Calculated properties

Ag4Zn2InGa in Cmmm (+1.5% uniaxial strain along [001]) was studied in rMS-RPBEl (remark: doubtful: it relaxed to a cell whose proportions differ from the given one's by over 8%), where its electronic density of states near the Fermi level (within about 0.2 eV) equals 0.257 states/eV per atom, its E(ε) − E(0) equals -0.698 meV/atom and its uniaxial stress σ (positive in tension) equals -0.361 GPa.

Within PBEsol+SOC, cubic IrGaGe in F-43m, No. 216 is found to have an electronic density of states near the Fermi level (within about 0.2 eV) of 0.558 states/eV per atom and a ⟨vF⟩ of 6.427 10⁵ m/s.

tetragonal TiIrRhIn in I-4m2, No. 119 (ε_biax = +1% in the (001) plane, all other strains zero) was studied in r²SCAN, where its electronic density of states near the Fermi level (within about 0.2 eV) equals 0.292 states/eV per atom, its ⟨vF⟩ equals 6.299 10⁵ m/s, its E(ε) − E(0) equals 4.320 meV/atom and its direction-averaged in-plane stress σip (positive for tension) equals 4.370 GPa.

tetragonal Sr2FeO2F2 in I4/mmm, No. 139 was studied in PBEsol+SOC, where its electronic density of states near the Fermi level (within about 0.2 eV) equals 0.330 states/eV per atom, its largest single-site spin moment (m_max) equals 2.943 μ_B and its maximum magnitude of the site-projected orbital moment equals 0.043 μ_B.

Within GGA-PBEsol, CaBi2 in P21/m (on the lattice of CaSb2) is found to have an electronic density of states near the Fermi level (within about 0.2 eV) of 0.316 states/eV per atom.

Within r²SCAN+SOC, rhombohedral Y2Pt3Zn in R-3m, No. 166 is found to have an electronic density of states near the Fermi level (within about 0.2 eV) of 0.458 states/eV per atom.

orthorhombic CrIr in Pmma, No. 51 was studied in r²SCAN+SOC, where its electronic density of states near the Fermi level (within about 0.2 eV) equals 0.856 states/eV per atom and its ⟨vF⟩ equals 3.688 10⁵ m/s.

Within r²SCAN, monoclinic NbTiGeSi3 in C2, No. 5 is found to have an electronic density of states near the Fermi level (within about 0.2 eV) of 0.247 states/eV per atom, a polarization-averaged intraband plasma energy of 4.227 eV and a (ρλ)_avg over directions of 21.22 10⁻¹⁶ Ω m².